Task: estimate the r²SCAN+rVV10 result for K$_{2}$VAs$_{2}$ (Ibam, orthorhombic) (at 600 K).
Answer: phonon frequency below which 50% of the heat is carried 43 cm-1 and phonon frequency below which 90% of the heat is carried 274 cm-1

Task: estimate the r2SCAN result for RbY$_{2}$CuS$_{4}$ (Cmcm, orthorhombic) (at 300 K).
Answer: phonon frequency below which 50% of the heat is carried 47 cm-1 and phonon frequency below which 90% of the heat is carried 107 cm-1

Q: What does r²SCAN+rVV10 give for Ag$_{2}$MnSnTe$_{4}$ (I$\bar{4}$2m, tetragonal) (at 300 K)?
A: The phonon frequency below which 50% of the heat is carried is 21 cm-1 and the phonon frequency below which 90% of the heat is carried is 68 cm-1.

Task: estimate the r²SCAN+rVV10 result for ordered Sr$_{0.75}$Ca$_{0.25}$S (P4/mmm, tetragonal) (at 300 K).
Answer: phonon frequency below which 50% of the heat is carried 65 cm-1 and phonon frequency below which 90% of the heat is carried 131 cm-1

Task: estimate the r2SCAN result for scheelite-type BaWO4 (I41/a) (at 300 K).
Answer: phonon frequency below which 50% of the heat is carried 43 cm-1 and phonon frequency below which 90% of the heat is carried 146 cm-1

Task: estimate the r²SCAN+rVV10 result for Ba12FeSi3S20 (Pm) (at 600 K).
Answer: phonon frequency below which 50% of the heat is carried 32 cm-1 and phonon frequency below which 90% of the heat is carried 54 cm-1

Task: estimate the r2SCAN result for BeGeN$_{2}$ (I$\bar{4}$2d, tetragonal) (at 300 K).
Answer: phonon frequency below which 50% of the heat is carried 116 cm-1 and phonon frequency below which 90% of the heat is carried 212 cm-1

Q: What does r²SCAN+rVV10 give for Rb2PdTe2 (Immm) (at 300 K)?
A: The phonon frequency below which 50% of the heat is carried is 31 cm-1 and the phonon frequency below which 90% of the heat is carried is 68 cm-1.